[r2SCAN with HSE06's shift] a-Hf₃₃.₇Al₄.₆O₃₆.₄N₂₅.₃ (remark: a learned potential made the glass): theoretical E_Tauc = 3.40 eV, optical constant n at 633 nm = 2.371
[r2SCAN with HSE06's shift] a-Ti₂₀.₅Bi₁₁.₆Zr₃.₂O₆₄.₇ (remark: a learned potential made the glass): theoretical E_Tauc = 3.67 eV, optical constant n at 633 nm = 2.442